r²SCAN+rVV10 predicts that C$_{28}$H$_{16}$Cu$_2$FeN$_{12}$ (#2) has a m*$_e$ (∥ layers) of 31 mₑ, a m$_e$* (DOS) of 10 mₑ, an effective density of states for electrons at T = 300 K of 8.2e+20 per cm³, an energy distance from the lowest conduction band to the next of 0.00 eV, an effective hole mass of 10 mₑ and a hole effective mass parallel to the layers of 6.9 mₑ.
r²SCAN+rVV10 predicts that gallium oxide bromide (#29) has a m*$_e$ (∥ layers) of 0.37 mₑ, a m$_e$* (DOS) of 0.37 mₑ, an effective density of states for electrons at T = 300 K of 5.7e+18 per cm³, an energy distance from the lowest conduction band to the next of 2.81 eV, an effective hole mass of 1.8 mₑ and a hole effective mass parallel to the layers of 1.2 mₑ.
r²SCAN+rVV10 gives BeSnF$_4$ (#11) a m*$_e$ (∥ layers) of 0.85 mₑ, a m$_e$* (DOS) of 1.8 mₑ, an effective density of states for electrons at T = 300 K of 6e+19 per cm³, an energy distance from the lowest conduction band to the next of 0.00 eV, an effective hole mass of 2.7 mₑ and a hole effective mass parallel to the layers of 7.1 mₑ.
r²SCAN+rVV10 predicts that Ho(OH)2Cl (P21/m) has a m*$_e$ (∥ layers) of 1.1 mₑ, a m$_e$* (DOS) of 1.0 mₑ, an effective density of states for electrons at T = 300 K of 2.6e+19 per cm³, an energy distance from the lowest conduction band to the next of 0.79 eV, an effective hole mass of 1.6 mₑ and a hole effective mass parallel to the layers of 1.2 mₑ.
r²SCAN+rVV10 predicts that Tl$_2$BrF$_3$ (#12) has a m*$_e$ (∥ layers) of 0.64 mₑ, a m$_e$* (DOS) of 0.63 mₑ, an effective density of states for electrons at T = 300 K of 1.3e+19 per cm³, an energy distance from the lowest conduction band to the next of 0.84 eV, an effective hole mass of 3.3 mₑ and a hole effective mass parallel to the layers of 3.6 mₑ.
r²SCAN+rVV10 gives Au$_2$SnF$_8$ (#2) a m*$_e$ (∥ layers) of 3.3 mₑ, a m$_e$* (DOS) of 10 mₑ, an effective density of states for electrons at T = 300 K of 8.3e+20 per cm³, an energy distance from the lowest conduction band to the next of 1.70 eV, an effective hole mass of 16 mₑ and a hole effective mass parallel to the layers of 16 mₑ.
r²SCAN+rVV10 gives KLiSnS$_2$ (#12) a m*$_e$ (∥ layers) of 0.30 mₑ, a m$_e$* (DOS) of 0.38 mₑ, an effective density of states for electrons at T = 300 K of 5.9e+18 per cm³, an energy distance from the lowest conduction band to the next of 0.60 eV, an effective hole mass of 3.7 mₑ and a hole effective mass parallel to the layers of 4.8 mₑ.
r²SCAN+rVV10 predicts that LaSe$_2$I$_2$ (#2) has a m*$_e$ (∥ layers) of 3.9 mₑ, a m$_e$* (DOS) of 9.7 mₑ, an effective density of states for electrons at T = 300 K of 7.6e+20 per cm³, an energy distance from the lowest conduction band to the next of 1.35 eV, an effective hole mass of 3.6 mₑ and a hole effective mass parallel to the layers of 4.4 mₑ.
r²SCAN+rVV10 predicts that C$_2$H$_{10}$N$_2$O$_{12}$S$_4$Zn$_3$ (#15) has a m*$_e$ (∥ layers) of 5.6 mₑ, a m$_e$* (DOS) of 6.6 mₑ, an effective density of states for electrons at T = 300 K of 4.3e+20 per cm³, an energy distance from the lowest conduction band to the next of 0.00 eV, an effective hole mass of 7.4 mₑ and a hole effective mass parallel to the layers of 21 mₑ.
r²SCAN+U+rVV10 gives CaMnBr4 (C2/m) a m*$_e$ (∥ layers) of 1.3 mₑ, a m$_e$* (DOS) of 5.4 mₑ, an effective density of states for electrons at T = 300 K of 3.1e+20 per cm³, an energy offset of the next same-spin conduction band of 0.30 eV, an effective hole mass of 3.2 mₑ and a hole effective mass parallel to the layers of 2.5 mₑ.
r²SCAN+rVV10 predicts that B$_2$TeO$_5$ (#15) has a m*$_e$ (∥ layers) of 2.9 mₑ, a m$_e$* (DOS) of 3.9 mₑ, an effective density of states for electrons at T = 300 K of 1.9e+20 per cm³, an energy distance from the lowest conduction band to the next of 0.00 eV, an effective hole mass of 8.8 mₑ and a hole effective mass parallel to the layers of 11 mₑ.
r²SCAN+rVV10 gives SnGeS2 (P21/m) a m*$_e$ (∥ layers) of 0.37 mₑ, a m$_e$* (DOS) of 0.83 mₑ, an effective density of states for electrons at T = 300 K of 1.9e+19 per cm³, an energy distance from the lowest conduction band to the next of 0.48 eV, an effective hole mass of 0.64 mₑ and a hole effective mass parallel to the layers of 0.59 mₑ.
r²SCAN+U+rVV10 gives TiCl3 (C2/c) a m*$_e$ (∥ layers) of 11 mₑ, a m$_e$* (DOS) of 8.7 mₑ, an effective density of states for electrons at T = 300 K of 6.4e+20 per cm³, an energy offset of the next same-spin conduction band of 0.00 eV, a hole density-of-states effective mass of 15 mₑ and an effective density of states in the valence band at 300 K of 1.4e+21 per cm³.
r²SCAN+rVV10 gives VTeI (P21/m) a m*$_e$ (∥ layers) of 4.6 mₑ, a m$_e$* (DOS) of 4.7 mₑ, an effective density of states for electrons at T = 300 K of 2.6e+20 per cm³, an energy offset of the next same-spin conduction band of 0.00 eV, an energy of the opposite-spin conduction band minimum above the CBM of 0.66 eV and an effective hole mass of 1.4 mₑ.
r²SCAN+rVV10 gives CrV2S6 (P2/c) a m*$_e$ (∥ layers) of 1.3 mₑ, a m$_e$* (DOS) of 2.6 mₑ, an effective density of states for electrons at T = 300 K of 1.1e+20 per cm³, an energy offset of the next same-spin conduction band of 0.00 eV, an effective hole mass of 1.4 mₑ and a hole effective mass parallel to the layers of 1.0 mₑ.
r²SCAN+rVV10 gives arsenious oxide (#4) a m*$_e$ (∥ layers) of 1.5 mₑ, a m$_e$* (DOS) of 3.0 mₑ, an effective density of states for electrons at T = 300 K of 1.3e+20 per cm³, an energy distance from the lowest conduction band to the next of 0.15 eV, an effective hole mass of 1.8 mₑ and a hole effective mass parallel to the layers of 1.4 mₑ.
r²SCAN+rVV10 gives ZrSnF6 (P2/c) a m*$_e$ (∥ layers) of 1.0 mₑ, a m$_e$* (DOS) of 2.2 mₑ, an effective density of states for electrons at T = 300 K of 8.2e+19 per cm³, an energy distance from the lowest conduction band to the next of 0.19 eV, an effective hole mass of 1.6 mₑ and a hole effective mass parallel to the layers of 1.4 mₑ.
r²SCAN+U+rVV10 gives Ge2VBr6 (C2/m) a m*$_e$ (∥ layers) of 0.45 mₑ, a m$_e$* (DOS) of 0.76 mₑ, an effective density of states for electrons at T = 300 K of 1.7e+19 per cm³, an energy offset of the next same-spin conduction band of 0.25 eV, an energy of the opposite-spin conduction band minimum above the CBM of 0.03 eV and an effective hole mass of 1.5 mₑ.
r²SCAN+rVV10 gives cadmium phosphinate (#15) a m*$_e$ (∥ layers) of 2.0 mₑ, a m$_e$* (DOS) of 5.6 mₑ, an effective density of states for electrons at T = 300 K of 3.3e+20 per cm³, an energy distance from the lowest conduction band to the next of 0.53 eV, an effective hole mass of 4.5 mₑ and a hole effective mass parallel to the layers of 4.0 mₑ.
r²SCAN+rVV10 gives hafnium trisulphide (#11) a m*$_e$ (∥ layers) of 0.45 mₑ, a m$_e$* (DOS) of 1.4 mₑ, an effective density of states for electrons at T = 300 K of 4e+19 per cm³, an energy distance from the lowest conduction band to the next of 0.64 eV, an effective hole mass of 0.86 mₑ and a hole effective mass parallel to the layers of 0.61 mₑ.
r²SCAN+rVV10 gives C$_{17}$H$_{14}$CuN$_5$S (#2) a m*$_e$ (∥ layers) of 4.0 mₑ, a m$_e$* (DOS) of 3.5 mₑ, an effective density of states for electrons at T = 300 K of 1.6e+20 per cm³, an energy distance from the lowest conduction band to the next of 0.12 eV, an effective hole mass of 38 mₑ and a hole effective mass parallel to the layers of 32 mₑ.
r²SCAN+U gives CoMo$_2$Sb$_2$O$_{10}$ (#15) a m*$_e$ (∥ layers) of 2.3 mₑ, a m$_e$* (DOS) of 2.3 mₑ, an effective density of states for electrons at T = 300 K of 8.8e+19 per cm³, an energy offset of the next same-spin conduction band of 0.17 eV, an energy of the opposite-spin conduction band minimum above the CBM of 0.18 eV and an effective hole mass of 3.2 mₑ.
r²SCAN+rVV10 predicts that C$_4$H$_{12}$N$_2$O$_8$P$_2$Zn$_2$ (#2) has a m*$_e$ (∥ layers) of 0.63 mₑ, a m$_e$* (DOS) of 0.83 mₑ, an effective density of states for electrons at T = 300 K of 1.9e+19 per cm³, an energy distance from the lowest conduction band to the next of 1.17 eV, an effective hole mass of 23 mₑ and a hole effective mass parallel to the layers of 17 mₑ.
r²SCAN+rVV10 predicts that Pt2GeO6 (C2/m) has a m*$_e$ (∥ layers) of 0.80 mₑ, a m$_e$* (DOS) of 1.0 mₑ, an effective density of states for electrons at T = 300 K of 2.7e+19 per cm³, an energy distance from the lowest conduction band to the next of 1.40 eV, an effective hole mass of 2.4 mₑ and a hole effective mass parallel to the layers of 1.7 mₑ.
r²SCAN+U+rVV10 predicts that CrOF (Cmcm) has a m*$_e$ (∥ layers) of 1.1 mₑ, a m$_e$* (DOS) of 2.0 mₑ, an effective density of states for electrons at T = 300 K of 7.2e+19 per cm³, an energy offset of the next same-spin conduction band of 0.15 eV, an energy of the opposite-spin conduction band minimum above the CBM of 0.92 eV and an effective hole mass of 1.6 mₑ.
r²SCAN+rVV10 predicts that CsC$_3$N$_3$Se$_3$ (#15) has a m*$_e$ (∥ layers) of 0.45 mₑ, a m$_e$* (DOS) of 7.9 mₑ, an effective density of states for electrons at T = 300 K of 5.6e+20 per cm³, an energy distance from the lowest conduction band to the next of 0.00 eV, an effective hole mass of 2.8 mₑ and a hole effective mass parallel to the layers of 1.9 mₑ.
r²SCAN+rVV10 predicts that β-SnS (Cmcm) has a m*$_e$ (∥ layers) of 0.73 mₑ, a m$_e$* (DOS) of 0.36 mₑ, an effective density of states for electrons at T = 300 K of 5.5e+18 per cm³, an energy distance from the lowest conduction band to the next of 2.73 eV, an effective hole mass of 0.13 mₑ and a hole effective mass parallel to the layers of 0.091 mₑ. As measured, SnS (orthorhombic, Pnma) has a hole mass of 0.95 m_e (density-of-states).
r²SCAN+rVV10 predicts that VPS$_4$ (#12) has a m*$_e$ (∥ layers) of 5.2 mₑ, a m$_e$* (DOS) of 6.9 mₑ, an effective density of states for electrons at T = 300 K of 4.6e+20 per cm³, an energy offset of the next same-spin conduction band of 0.00 eV, an effective hole mass of 3.1 mₑ and a hole effective mass parallel to the layers of 2.1 mₑ.
r²SCAN+rVV10 predicts that ordered Hf$_{0.5}$Zr$_{0.5}$Se$_2$ (#12) has a m*$_e$ (∥ layers) of 0.35 mₑ, a m$_e$* (DOS) of 1.2 mₑ, an effective density of states for electrons at T = 300 K of 3.2e+19 per cm³, an energy distance from the lowest conduction band to the next of 0.23 eV, an effective hole mass of 0.36 mₑ and a hole effective mass parallel to the layers of 0.26 mₑ.
r²SCAN+rVV10 gives uranyl tellurite (#57) a m*$_e$ (∥ layers) of 21 mₑ, a m$_e$* (DOS) of 34 mₑ, an effective density of states for electrons at T = 300 K of 5.1e+21 per cm³, an energy distance from the lowest conduction band to the next of 0.00 eV, an effective hole mass of 2.3 mₑ and a hole effective mass parallel to the layers of 2.2 mₑ.
r²SCAN+rVV10 predicts that RbUH$_2$Br$_8$ (#2) has a m*$_e$ (∥ layers) of 18 mₑ, a m$_e$* (DOS) of 7.6 mₑ, an effective density of states for electrons at T = 300 K of 5.3e+20 per cm³, an energy offset of the next same-spin conduction band of 0.00 eV, an energy of the opposite-spin conduction band minimum above the CBM of 0.39 eV and a hole density-of-states effective mass of 20 mₑ.
r²SCAN+U+rVV10 gives FeSn$_2$(BO$_3$)$_2$ (#12) a m*$_e$ (∥ layers) of 0.37 mₑ, a m$_e$* (DOS) of 0.57 mₑ, an effective density of states for electrons at T = 300 K of 1.1e+19 per cm³, an energy offset of the next same-spin conduction band of 1.48 eV, an effective hole mass of 25 mₑ and a hole effective mass parallel to the layers of 23 mₑ.